DFT results

Calculations on Sn3Ge3Se2Te4 (P1) with hybrid DFT (HSE06) yield a theoretical widest gap near the Fermi level of 0.576 eV and a theoretical gap between filled and empty levels of 0.576 eV.

With DFT (r2SCAN), we obtain for a (110)-oriented intermetallic InSnBi surface (F-43m) (12.9 Å film) a surface energy of 0.27 J/m².